## TaSn2GaO8 (space group P2)
DFT-r2SCAN results
hole effective mass in the heaviest direction: 30.98 m_e
energy separation to the next band at the valence band maximum: 0.26 eV
minimum interband spacing to the next-higher band over near-edge electron states: 0.84 eV
minimum splitting between the top two valence bands near the VBM: 0.10 eV

## SrSiN2 (space group P2_1/c)
DFT-r2SCAN results
hole effective mass in the heaviest direction: 7.59 m_e
energy separation to the next band at the valence band maximum: 0.31 eV
minimum same-k energy spacing from the lowest conduction band to the next near the conduction band minimum: 0.49 eV
minimum splitting between the top two valence bands near the VBM: 0.13 eV

## In2CaP2 (space group R-3m)
DFT-r2SCAN results
hole effective mass in the heaviest direction: 0.81 m_e
energy separation to the next band at the valence band maximum: 1.04 eV
minimum interband spacing to the next-higher band over near-edge electron states: 0.40 eV
minimum splitting between the top two valence bands near the VBM: 0.95 eV
larger of the average electron and hole effective masses: 0.28 m_e

## SnBeAc2O6 (space group R-3)
DFT-r2SCAN results
hole effective mass in the heaviest direction: 2.05 m_e
energy separation to the next band at the valence band maximum: 0.63 eV
minimum interband spacing to the next-higher band over near-edge electron states: 0.38 eV
minimum splitting between the top two valence bands near the VBM: 0.07 eV
absolute CBM offset between spin channels: 0.00 eV
absolute VBM offset between spin channels: 0.00 eV

## ReLi5O6 (space group C2/m)
DFT-r2SCAN results
hole effective mass in the heaviest direction: 3.99 m_e
energy separation to the next band at the valence band maximum: 0.19 eV
minimum interband spacing to the next-higher band over near-edge electron states: 0.25 eV
minimum splitting between the top two valence bands near the VBM: 0.02 eV
absolute CBM offset between spin channels: 0.00 eV
absolute VBM offset between spin channels: 0.00 eV

## TlBO3 (space group R-3c)
DFT-r2SCAN results
hole effective mass in the heaviest direction: 2.36 m_e
energy separation to the next band at the valence band maximum: 0.78 eV
minimum same-k energy spacing from the lowest conduction band to the next near the conduction band minimum: 3.28 eV
minimum splitting between the top two valence bands near the VBM: 0.46 eV

## ordered MoTe1.5Se0.5 (space group P3m1)
r²SCAN+rVV10 results
remark: or more
hole effective mass in the heaviest direction: 50 m_e

## ZrCuSiAs-type ZnLaAsO
r²SCAN+rVV10 results
hole effective mass in the heaviest direction: 1.93 m_e
energy separation to the next band at the valence band maximum: 0.00 eV
minimum interband spacing to the next-higher band over near-edge electron states: 0.70 eV
minimum splitting between the top two valence bands near the VBM: 0.00 eV

## SnAlCaH (space group P3m1)
r²SCAN+rVV10 results
hole effective mass in the heaviest direction: 0.85 m_e
energy separation to the next band at the valence band maximum: 0.00 eV
minimum interband spacing to the next-higher band over near-edge electron states: 0.95 eV
minimum splitting between the top two valence bands near the VBM: 0.00 eV
larger of the average electron and hole effective masses: 0.29 m_e
contrast between the preferred directions of electrons and holes: 1.3

## CaSrSi (space group Pnma)
r²SCAN+rVV10 results
hole effective mass in the heaviest direction: 4.66 m_e
energy separation to the next band at the valence band maximum: 0.16 eV
minimum interband spacing to the next-higher band over near-edge electron states: 0.69 eV
minimum splitting between the top two valence bands near the VBM: 0.00 eV
larger of the average electron and hole effective masses: 0.75 m_e
contrast between the preferred directions of electrons and holes: 13.6

## CuInTe2 (space group I-42d)
DFT-r2SCAN results
hole effective mass in the heaviest direction: 0.52 m_e
density of states effective mass of holes mdh: 1.31 m_e
energy separation to the next band at the valence band maximum: 0.00 eV
minimum splitting between the top two valence bands near the VBM: 0.00 eV
larger of the average electron and hole effective masses: 0.50 m_e
experimental value: hole mass = 0.158 m_e (chalcopyrite, split-off, optical)

## AgPt3Zr2Sb3 (space group Imm2)
r²SCAN+rVV10 results
hole effective mass in the heaviest direction: 3.01 m_e
energy separation to the next band at the valence band maximum: 0.34 eV
minimum interband spacing to the next-higher band over near-edge electron states: 0.43 eV
minimum splitting between the top two valence bands near the VBM: 0.25 eV
larger of the average electron and hole effective masses: 0.74 m_e

## IrSeBr (space group F-43m)
r²SCAN+rVV10 results
hole effective mass in the heaviest direction: 1.489 m_e
energy separation to the next band at the valence band maximum: 0.00 eV
limited electron DOS mass: 0.91 m_e

## AgFeNa2As2 (space group P-4m2)
DFT-r2SCAN results
remark: or more
hole effective mass in the heaviest direction: 50 m_e

## CaMg2Sb2 (space group P-3m1)
DFT-r2SCAN results
hole effective mass in the heaviest direction: 0.74 m_e
energy separation to the next band at the valence band maximum: 0.19 eV
minimum interband spacing to the next-higher band over near-edge electron states: 1.07 eV
minimum splitting between the top two valence bands near the VBM: 0.11 eV
r2SCAN max(me*, mh*) over all directions: 1.25 m_e

## NaCl-type BaTe
DFT-r2SCAN results
hole effective mass in the heaviest direction: 0.661 m_e
energy separation to the next band at the valence band maximum: 0.00 eV

## SrBON (space group P2_1/c)
DFT-r2SCAN results
hole effective mass in the heaviest direction: 20.75 m_e
energy separation to the next band at the valence band maximum: 0.05 eV
minimum interband spacing to the next-higher band over near-edge electron states: 0.51 eV
minimum splitting between the top two valence bands near the VBM: 0.00 eV
absolute CBM offset between spin channels: 0.00 eV
absolute VBM offset between spin channels: 0.00 eV

## SnBaO2 (space group C2/c)
DFT-r2SCAN results
hole effective mass in the heaviest direction: 2.91 m_e
energy separation to the next band at the valence band maximum: 0.78 eV
minimum interband spacing to the next-higher band over near-edge electron states: 0.91 eV
minimum splitting between the top two valence bands near the VBM: 0.39 eV

## In2S3 (space group P-3m1)
DFT-r2SCAN results
remark: or more
hole effective mass in the heaviest direction: 50 m_e

## ThTeO5 (space group Immm)
DFT-r2SCAN results
hole effective mass in the heaviest direction: 16.39 m_e
energy separation to the next band at the valence band maximum: 1.05 eV
minimum interband spacing to the next-higher band over near-edge electron states: 2.92 eV
minimum splitting between the top two valence bands near the VBM: 0.42 eV
absolute CBM offset between spin channels: 0.00 eV
absolute VBM offset between spin channels: 0.00 eV

## BaBi2Ta2O9 (space group I4/mmm)
DFT-r2SCAN results
hole effective mass in the heaviest direction: 40.46 m_e
energy separation to the next band at the valence band maximum: 0.02 eV
minimum interband spacing to the next-higher band over near-edge electron states: 0.00 eV
minimum splitting between the top two valence bands near the VBM: 0.00 eV

## SnPbS2 (space group R3m)
r²SCAN+rVV10 results
hole effective mass in the heaviest direction: 0.14 m_e
energy separation to the next band at the valence band maximum: 2.60 eV
minimum interband spacing to the next-higher band over near-edge electron states: 1.34 eV
minimum splitting between the top two valence bands near the VBM: 2.49 eV
m*_max (electrons and holes, all directions): 0.21 m_e

## BaLiSb (space group P-6m2)
r²SCAN+rVV10 results
hole effective mass in the heaviest direction: 1.03 m_e
energy separation to the next band at the valence band maximum: 0.21 eV
minimum interband spacing to the next-higher band over near-edge electron states: 0.09 eV
minimum splitting between the top two valence bands near the VBM: 0.00 eV
larger of the average electron and hole effective masses: 0.47 m_e
contrast between the preferred directions of electrons and holes: 21.1

## RbCl3 (space group R-3m)
r²SCAN+rVV10 results
hole effective mass in the heaviest direction: 6.65 m_e
energy separation to the next band at the valence band maximum: 0.31 eV
minimum interband spacing to the next-higher band over near-edge electron states: 4.04 eV
minimum splitting between the top two valence bands near the VBM: 0.00 eV
absolute CBM offset between spin channels: 0.00 eV
absolute VBM offset between spin channels: 0.00 eV